Within PBEsol, GaN: GaN with 2 C and 1 Si added, and 1 Ga and 1 N removed, in charge state +2, structure 343ffc is found to have an energy relative to the initial configuration of -1.35 eV.

Within PBEsol, HfO2: monoclinic HfO2 with 1 Ti and 2 H added, and 1 Hf removed, structure a39b1f is found to have an energy relative to the initial configuration of -0.03 eV.

SiO2: α-quartz with 1 N and 1 O added, structure 872c06 was studied in r2SCAN, where its energy relative to the initial configuration equals -0.95 eV.

Ru: the Ru(0001) surface with 1 F and 2 H added, structure dbb4d5 was studied in PBEsol, where its energy relative to the initial configuration equals -3.80 eV.

Si: silicon with 1 C added and 3 Si removed, in charge state −2, structure 4d43b2 was studied in PBEsol, where its energy relative to the initial configuration equals -2.31 eV.

Within r2SCAN, SiC: 4H-SiC with 1 B, 2 C and 1 O added, and 1 Si removed, in charge state −1, structure a36c40 is found to have an energy relative to the initial configuration of -2.56 eV.

C: diamond with 3 C removed, in charge state −1, structure 22f734 was studied in r2SCAN, where its energy relative to the initial configuration equals -1.63 eV.

Al2O3: the α-Al2O3(0001) surface with 1 C, 1 F, 1 O and 1 H added, structure ba6c71 was studied in PBEsol, where its energy relative to the initial configuration equals -8.32 eV.

Within PBEsol, MgO: MgO with 4 H added and 1 Mg removed, in charge state +2, structure 738ef6 is found to have an energy relative to the initial configuration of -1.36 eV.